Simulation summary

Mg3H2Cl4 (No. 139), (100) slab, 7.3 Å film | revPBE+D3(BJ) (remark: doubtful: it includes the strain energy of another functional's geometry) | specific surface energy 0.35 J/m²
SnGe2Te3 (Cm), (010) surface, 4.2 Å film | PBE (remark: doubtful: it includes the strain energy of another functional's geometry) | specific surface energy 0.13 J/m²
PtNiGe2 (No. 11), (010) slab, 7.2 Å film | PBE (remark: doubtful: it includes the strain energy of another functional's geometry) | specific surface energy 1.28 J/m²
Au2O3 (No. 43), (010) slab, 12.8 Å film | r2SCAN+D4 (remark: doubtful: it includes the strain energy of another functional's geometry) | specific surface energy 1.57 J/m²
M-YNbO4, (010) slab, 10.9 Å film | PET-OMat-S (machine-learned potential) | specific surface energy 1.01 J/m²
thortveitite-type Lu2Si2O7, (110) slab, 5.3 Å film | PBE (remark: doubtful: it includes the strain energy of another functional's geometry) | specific surface energy 1.02 J/m²
AuCu2Sn3 (C2/m), (110) surface, 8.2 Å film | LDA (remark: doubtful: it includes the strain energy of another functional's geometry) | specific surface energy 1.14 J/m²
anti-rutile Ti2N, (001) slab, 6.0 Å film | PBEsol | specific surface energy 2.98 J/m²
WMoGe4 (No. 67), (110) slab, 8.1 Å film | PBEsol | specific surface energy 2.01 J/m²
TiVSi4 (No. 22), (110) slab, 8.1 Å film | LDA (remark: doubtful: it includes the strain energy of another functional's geometry) | specific surface energy 2.68 J/m²
BaSeS (No. 9), (010) slab, 4.8 Å film | PBE+D3 (remark: doubtful: it includes the strain energy of another functional's geometry) | specific surface energy 0.50 J/m²
GeSnSSe (No. 160), (11-20) slab, 6.0 Å film | r2SCAN | specific surface energy 0.32 J/m²